Relaxed structures from a DFT study of these cases:
- the sublimation Zn4(C7H14NO2)4(Me)4(s) → Zn4(C7H14NO2)4(Me)4(g) (C7H14NO2 has SMILES CC(C)N(C(=O)[O-])C(C)C); molecular crystal
- the sublimation 1/4 Zn4(C7H14NO2)4(Me)4(s) → ZnC8H17NO2(g) (C7H14NO2 has SMILES CC(C)N(C(=O)[O-])C(C)C); molecular crystal
- solid Zn4(C7H14NO2)4(Me)4 (C7H14NO2 has SMILES CC(C)N(C(=O)[O-])C(C)C); molecular crystal
- gaseous Zn4(C7H14NO2)4(Me)4 (C7H14NO2 has SMILES CC(C)N(C(=O)[O-])C(C)C)
- gaseous ZnC8H17NO2, the monomer of Zn4(C7H14NO2)4(Me)4 (C7H14NO2 has SMILES CC(C)N(C(=O)[O-])C(C)C)

They can include metastable forms, forms that only their symmetry keeps from distorting, and reference structures, such as a clean host or a free molecule. Many lattices were held, and may come from another functional.

The crystal (ZnC8H17NO2), relaxed in rev-vdW-DF2 with the lattice free:
{"group": "P4_1", "cell": {"a": 12.794, "c": 26.583}, "sites": [["C", "4a", 0.0003, 0.9204, 0.9419], ["C", "4a", 0.0026, 0.0229, 0.7323], ["C", "4a", 0.0336, 0.0601, 0.1472], ["C", "4a", 0.0346, 0.3121, 0.8681], ["C", "4a", 0.0372, 0.5371, 0.7483], ["C", "4a", 0.0412, 0.282, 0.26], ["C", "4a", 0.0588, 0.7202, 0.1733], ["C", "4a", 0.062, 0.3996, 0.2592], ["C", "4a", 0.065, 0.4022, 0.1107], ["C", "4a", 0.0685, 0.8259, 0.1468], ["C", "4a", 0.0726, 0.4324, 0.3508], ["C", "4a", 0.0887, 0.5027, 0.0076], ["C", "4a", 0.1082, 0.8167, 0.0928], ["C", "4a", 0.1171, 0.2326, 0.4378], ["C", "4a", 0.141, 0.7869, 0.5605], ["C", "4a", 0.1639, 0.2439, 0.9975], ["C", "4a", 0.1674, 0.4161, 0.0816], ["C", "4a", 0.1684, 0.2762, 0.5796], ["C", "4a", 0.1746, 0.5772, 0.503], ["C", "4a", 0.209, 0.3544, 0.9932], ["C", "4a", 0.2093, 0.2823, 0.7428], ["C", "4a", 0.2122, 0.5833, 0.2617], ["C", "4a", 0.2167, 0.7249, 0.9212], ["C", "4a", 0.2197, 0.4907, 0.2977], ["C", "4a", 0.2356, 0.503, 0.1036], ["C", "4a", 0.2431, 0.7391, 0.5412], ["C", "4a", 0.2773, 0.5723, 0.6246], ["C", "4a", 0.303, 0.4122, 0.2811], ["C", "4a", 0.3088, 0.5612, 0.5693], ["C", "4a", 0.3268, 0.3567, 0.0032], ["C", "4a", 0.3854, 0.4842, 0.4187], ["C", "4a", 0.4107, 0.4236, 0.8103], ["H", "4a", 0.0029, 0.3262, 0.655], ["H", "4a", 0.0044, 0.1366, 0.16], ["H", "4a", 0.0088, 0.2584, 0.2233], ["H", "4a", 0.0104, 0.1399, 0.6455], ["H", "4a", 0.0116, 0.35, 0.0903], ["H", "4a", 0.0151, 0.7387, 0.7896], ["H", "4a", 0.0186, 0.0328, 0.8798], ["H", "4a", 0.0196, 0.4531, 0.7461], ["H", "4a", 0.0254, 0.4772, 0.1171], ["H", "4a", 0.0255, 0.7383, 0.3509], ["H", "4a", 0.0328, 0.9353, 0.2643], ["H", "4a", 0.0366, 0.9494, 0.7464], ["H", "4a", 0.0377, 0.731, 0.2131], ["H", "4a", 0.0484, 0.8586, 0.9589], ["H", "4a", 0.061, 0.7598, 0.0717], ["H", "4a", 0.0673, 0.0709, 0.7174], ["H", "4a", 0.0704, 0.3594, 0.838], ["H", "4a", 0.0705, 0.5615, 0.7119], ["H", "4a", 0.0741, 0.9066, 0.8681], ["H", "4a", 0.076, 0.7706, 0.5347], ["H", "4a", 0.0797, 0.2436, 0.9889], ["H", "4a", 0.0829, 0.3662, 0.1474], ["H", "4a", 0.0954, 0.2611, 0.8842], ["H", "4a", 0.0962, 0.5499, 0.7778], ["H", "4a", 0.1035, 0.8927, 0.0735], ["H", "4a", 0.1139, 0.2381, 0.2661], ["H", "4a", 0.1175, 0.4142, 0.2283], ["H", "4a", 0.1217, 0.756, 0.598], ["H", "4a", 0.1255, 0.2951, 0.7498], ["H", "4a", 0.128, 0.1505, 0.8139], ["H", "4a", 0.1324, 0.6767, 0.1714], ["H", "4a", 0.1497, 0.2996, 0.6184], ["H", "4a", 0.1536, 0.1915, 0.5762], ["H", "4a", 0.1545, 0.641, 0.2747], ["H", "4a", 0.1755, 0.2109, 0.0354], ["H", "4a", 0.19, 0.79, 0.0923], ["H", "4a", 0.1912, 0.5587, 0.2233], ["H", "4a", 0.1916, 0.7965, 0.7206], ["H", "4a", 0.1951, 0.3831, 0.9548], ["H", "4a", 0.1957, 0.5472, 0.6303], ["H", "4a", 0.1963, 0.5792, 0.1003], ["H", "4a", 0.2107, 0.3422, 0.0855], ["H", "4a", 0.212, 0.2144, 0.1431], ["H", "4a", 0.2177, 0.2255, 0.712], ["H", "4a", 0.2332, 0.7605, 0.9581], ["H", "4a", 0.2407, 0.5209, 0.335], ["H", "4a", 0.2438, 0.3571, 0.7307], ["H", "4a", 0.2462, 0.3025, 0.8203], ["H", "4a", 0.2509, 0.4874, 0.1438], ["H", "4a", 0.2528, 0.2887, 0.5741], ["H", "4a", 0.2822, 0.6723, 0.9118], ["H", "4a", 0.2851, 0.6539, 0.6375], ["H", "4a", 0.2872, 0.3814, 0.2431], ["H", "4a", 0.2887, 0.6226, 0.2591], ["H", "4a", 0.2967, 0.4796, 0.5578], ["H", "4a", 0.3032, 0.6333, 0.727], ["H", "4a", 0.3078, 0.3459, 0.3074], ["H", "4a", 0.3115, 0.5073, 0.0843], ["H", "4a", 0.3285, 0.5235, 0.6482], ["H", "4a", 0.3299, 0.4419, 0.8218], ["H", "4a", 0.331, 0.6536, 0.7916], ["H", "4a", 0.3587, 0.4358, 0.9974], ["H", "4a", 0.3795, 0.57, 0.4219], ["H", "4a", 0.3799, 0.451, 0.28], ["H", "4a", 0.4159, 0.4652, 0.3811], ["H", "4a", 0.4198, 0.444, 0.7703], ["H", "4a", 0.4432, 0.4566, 0.4466], ["H", "4a", 0.4629, 0.4737, 0.8327], ["N", "4a", 0.0972, 0.1317, 0.4256], ["N", "4a", 0.1171, 0.4385, 0.3046], ["N", "4a", 0.1525, 0.4279, 0.0265], ["N", "4a", 0.2387, 0.6235, 0.5369], ["O", "4a", 0.0152, 0.6144, 0.856], ["O", "4a", 0.0453, 0.2867, 0.4617], ["O", "4a", 0.0467, 0.5679, 0.0381], ["O", "4a", 0.0732, 0.5064, 0.9588], ["O", "4a", 0.1128, 0.6357, 0.4776], ["O", "4a", 0.1193, 0.4773, 0.3891], ["O", "4a", 0.1787, 0.4757, 0.4969], ["O", "4a", 0.2059, 0.2723, 0.4261], ["Zn", "4a", 0.0276, 0.5974, 0.4191], ["Zn", "4a", 0.084, 0.6483, 0.9222], ["Zn", "4a", 0.0878, 0.3562, 0.5298], ["Zn", "4a", 0.2477, 0.4213, 0.4297]]}

A free molecule (32 C, 68 H, 4 N, 8 O and 4 Zn atoms), relaxed in rev-vdW-DF2:
116
pbc="F F F"
H -4.481 0.895 3.418
H -4.003 1.635 4.968
H -2.886 0.524 4.127
H -2.166 3.444 5
H -1.471 4.02 3.461
H -1.026 2.409 4.094
H -5.13 1.518 0.79
H -5.481 3.081 0.006
H -5.424 2.978 1.778
H -2.099 4.619 0.738
H -3.547 4.892 1.751
H -3.683 4.923 -0.021
H 0.244 -4.914 -2.468
H 1.808 -5.751 -2.28
H 1.738 -3.967 -2.213
H 2.135 -5.074 1.434
H 2.921 -4.112 0.152
H 2.903 -5.895 0.049
H -0.309 -4.663 2.674
H -1.891 -5.452 2.44
H -0.435 -6.168 1.719
H -2.275 -4.435 -1.185
H -3.052 -5.325 0.149
H -1.64 -6.025 -0.672
H -1.901 0.411 -5.41
H -2.696 -0.696 -4.258
H -2.555 -1.147 -5.981
H 0.135 -3.276 -4.369
H -1.38 -3.34 -5.31
H -1.425 -2.921 -3.574
H 2.557 -1.806 -4.012
H 3.343 -0.635 -5.103
H 2.01 -1.644 -5.707
H 0.471 1.833 -5.113
H 0.731 0.609 -6.39
H 2.109 1.528 -5.749
H 4.275 3.783 0.538
H 3.662 5.397 0.983
H 2.673 4.317 -0.039
H 1.056 4.127 3.427
H 0.695 4.48 1.714
H 1.714 5.599 2.664
H 5.014 1.339 1.604
H 5.303 0.829 3.289
H 5.157 2.556 2.905
H 1.795 1.572 4.501
H 3.161 2.71 4.686
H 3.397 0.979 5.01
H -3.814 3.286 3.185
H -3.08 2.529 -0.169
H 0.478 -5.921 -0.223
H -1.692 -3.447 1.014
H -0.125 -1.289 -5.814
H 1.831 0.513 -3.516
H 3.458 3.888 2.89
H 2.958 0.418 2.638
H -4.068 -2.59 -0.042
H -4.682 -0.928 -0.153
H -3.896 -1.486 1.346
H -0.527 3.499 -3.205
H -1.666 4.105 -1.986
H -2.046 2.621 -2.897
H 1.602 -1.221 4.375
H 1.965 -2.397 3.088
H 0.448 -2.52 4.013
H 4.706 0.006 -0.671
H 3.888 1.296 -1.587
H 4.225 -0.276 -2.357
O -1.395 -0.9 -2.252
O 1.04 2.581 0.264
O -1.174 0.651 2.444
O 1.519 -2.275 -0.506
C -1.795 1.262 1.504
C 0.405 -2.615 0.029
C -0.276 -0.397 -2.624
C 1.662 1.788 1.056
N -2.711 2.208 1.832
N 0.079 -3.931 0.078
N 0.131 -0.583 -3.904
N 2.501 2.316 1.983
O -1.592 0.993 0.24
O -0.419 -1.74 0.546
O 0.478 0.305 -1.817
O 1.532 0.488 0.99
C -3.634 1.314 3.982
C -1.846 3.133 3.993
C -4.961 2.604 0.85
C -3.18 4.426 0.822
C 1.21 -4.891 -1.941
C 2.322 -5.01 0.351
C -0.933 -5.214 1.954
C -2.084 -5.082 -0.315
C -2.047 -0.646 -5.142
C -0.851 -2.807 -4.504
C 2.378 -1.089 -4.829
C 1.156 1.051 -5.474
C 3.371 4.35 0.807
C 1.467 4.539 2.494
C 4.771 1.555 2.656
C 2.879 1.697 4.356
C -3.03 2.514 3.246
C -3.466 2.923 0.78
C 1.003 -4.974 -0.427
C -1.188 -4.371 0.702
C -0.702 -1.33 -4.876
C 1.401 0.002 -4.386
C 2.727 3.778 2.074
C 3.264 1.439 2.897
C -3.862 -1.547 0.245
C -1.232 3.19 -2.417
C 1.159 -1.811 3.559
C 3.919 0.207 -1.416
Zn -2.125 -0.926 -0.41
Zn -0.339 2.083 -1.071
Zn 0.275 -0.687 2.222
Zn 2.177 -0.425 -0.784

A free molecule (32 C, 68 H, 4 N, 8 O and 4 Zn atoms), relaxed in rev-vdW-DF2:
116
pbc="F F F"
H -1.87 -1.646 -5.121
H -2.761 -0.345 -5.954
H -2.797 -0.452 -4.172
H -1.906 2.081 -5.801
H -0.388 2.427 -4.932
H -1.868 2.024 -4.016
H 0.746 -1.663 -6.168
H 0.686 -2.626 -4.664
H 2.253 -2.23 -5.42
H 2.233 1.416 -4.4
H 1.69 0.84 -6.003
H 3.166 0.173 -5.271
H -0.821 -3.53 4.138
H -1.59 -2.813 5.579
H -0.617 -1.789 4.486
H -4.256 -0.922 3.66
H -2.726 -0.209 4.241
H -3.662 -1.303 5.298
H -4.823 -2.07 1.201
H -4.946 -3.777 0.697
H -4.894 -3.371 2.425
H -1.373 -4.672 1.57
H -2.903 -5.323 0.926
H -2.756 -4.97 2.662
H 4.815 -2.96 1.062
H 3.314 -3.815 0.611
H 4.447 -4.551 1.78
H 1.667 -3.293 4.029
H 2.534 -4.758 3.497
H 1.367 -3.966 2.401
H 2.012 -0.515 4.652
H 3.504 0.385 5.027
H 3.531 -1.392 4.998
H 5.493 -1.243 3.174
H 5.379 0.526 3.27
H 5.177 -0.289 1.697
H 1.322 5.58 0.438
H 1.94 6.217 -1.108
H 2.256 4.52 -0.652
H 0.88 5.429 -3.323
H -0.517 4.321 -3.284
H 1.117 3.71 -2.899
H -1.025 5.042 1.811
H -2.719 5.493 1.478
H -1.404 6.278 0.578
H -2.922 3.707 -1.853
H -2.56 5.45 -1.696
H -3.838 4.715 -0.704
H -0.374 0.17 -5.939
H 1.866 -0.833 -3.423
H -3.25 -3.196 3.814
H -2.654 -2.926 0.359
H 4.007 -2.795 3.415
H 3.002 0.475 2.606
H -0.454 5.792 -1.298
H -2.185 3.301 0.479
H -1.093 -4.521 -1.233
H 0.017 -4.038 -2.532
H -1.592 -3.282 -2.412
H 4.669 0.604 -0.821
H 4.122 0.559 -2.509
H 4.046 -0.915 -1.511
H -4.411 1.909 -0.318
H -4.061 1.079 1.219
H -4.742 0.173 -0.155
H 0.146 3.259 3.462
H 1.719 3.082 2.647
H 1.37 2.161 4.132
O 1.444 -2.307 0.65
O 1.177 2.384 -0.881
O -1.504 0.349 -2.312
O -1.016 -0.386 2.563
C -0.335 -0.07 -2.631
C -1.552 -1.226 1.756
C 1.937 -1.312 1.291
C 0.017 2.635 -0.398
N 0.018 -0.088 -3.941
N -2.32 -2.222 2.266
N 2.836 -1.552 2.278
N -0.518 3.866 -0.592
O 0.522 -0.498 -1.74
O -1.4 -1.146 0.459
O 1.618 -0.074 1.014
O -0.66 1.753 0.292
C -2.166 -0.588 -5.06
C -1.295 1.805 -4.927
C 1.244 -1.846 -5.203
C 2.15 0.531 -5.05
C -1.322 -2.631 4.527
C -3.352 -1.111 4.259
C -4.497 -3.095 1.435
C -2.469 -4.622 1.656
C 4.004 -3.602 1.438
C 2.136 -3.787 3.165
C 3.104 -0.501 4.51
C 4.964 -0.364 2.774
C 1.515 5.329 -0.616
C 0.438 4.567 -2.798
C -1.734 5.323 1.017
C -2.843 4.542 -1.14
C -0.934 0.32 -5.002
C 1.351 -0.575 -4.356
C -2.586 -2.323 3.721
C -2.971 -3.204 1.373
C 3.273 -2.93 2.604
C 3.455 -0.434 3.022
C 0.221 4.922 -1.325
C -1.842 4.211 -0.03
C -0.739 -3.662 -1.825
C 3.911 0.179 -1.497
C -4.036 0.972 0.122
C 0.933 2.536 3.194
Zn -0.006 -2.238 -0.699
Zn 2.103 0.63 -0.897
Zn -2.22 0.545 -0.473
Zn 0.211 1.096 2.08

A free molecule (8 C, 17 H, 1 N, 2 O and 1 Zn atoms), relaxed in rev-vdW-DF2:
29
pbc="F F F"
H -4.144 2.922 -2.622
H -3.432 4.266 -1.69
H -4.673 3.226 -0.942
H 2.595 0.851 -0.531
H 1.542 0.832 -1.974
H 2.919 -0.3 -1.853
H -0.039 -2.547 -1.122
H 1.355 -2.308 -2.208
H -0.064 -1.23 -2.33
H -0.887 -2.36 1.573
H 0.056 -2.222 3.08
H 0.875 -2.654 1.565
H 1.732 1.043 2.175
H 2.489 -0.557 1.932
H 1.607 -0.213 3.434
H 1.86 -1.451 0.042
H -0.53 0.021 2.182
O -1.601 1.139 0.642
O -0.823 0.899 -1.427
Zn -2.428 2.065 -0.976
C -0.733 0.604 -0.163
N 0.229 -0.229 0.293
C -3.811 3.236 -1.623
C 2.122 0.204 -1.285
C 0.574 -1.788 -1.632
C 0.074 -2.032 1.996
C 1.611 -0.037 2.348
C 1.223 -0.841 -0.619
C 0.302 -0.541 1.735

A free molecule (8 C, 17 H, 1 N, 2 O and 1 Zn atoms), relaxed in rev-vdW-DF2:
29
pbc="F F F"
H 2.499 4.02 3.169
H 3.185 4.523 1.597
H 3.982 3.244 2.549
H -2.705 0.619 -0.164
H -2.037 0.77 1.486
H -3.245 -0.493 1.12
H -0.022 -2.474 1.274
H -1.656 -2.325 1.973
H -0.407 -1.108 2.359
H 1.439 -2.332 -1.158
H 0.879 -2.355 -2.85
H -0.241 -2.796 -1.545
H -1.232 0.77 -2.586
H -1.888 -0.884 -2.427
H -0.7 -0.52 -3.695
H -1.666 -1.626 -0.384
H 1.041 -0.028 -1.99
O 1.616 1.25 -0.318
O 0.379 1.034 1.518
Zn 1.948 2.329 1.371
C 0.622 0.673 0.293
N -0.129 -0.266 -0.323
C 3.008 3.666 2.262
C -2.378 0.058 0.724
C -0.804 -1.757 1.568
C 0.584 -2.119 -1.817
C -0.983 -0.299 -2.655
C -1.262 -0.927 0.366
C 0.176 -0.647 -1.717
